Simulation summary

Task: estimate the transition-state theory on optB88-vdW//r2SCAN+rVV10 result for the reaction OH* + benzotriazole → C6H4N3* + H2O on methylated amorphous SiO2 with 2.8 Si-CH3/nm² and 1.4 OH/nm² (model of SiOCH) (1.45 nm² cell, gas at 10 Pa) (remark: r2SCAN+rVV10 missed its lab check on sticking probabilities; one patch of a glass that a learned potential made; the slab may have a lower form).
Answer: Arrhenius activation energy of the surface reaction starting from the adsorbed state at 250 °C 1.41 eV, log10 of the forward rate constant from the adsorbed state (s⁻¹) at 250 °C -2.0, log10 of the rate constant of the reverse reaction in s⁻¹ at 250 °C 6.0 and log10 of the reactive uptake coefficient at 250 °C -10.5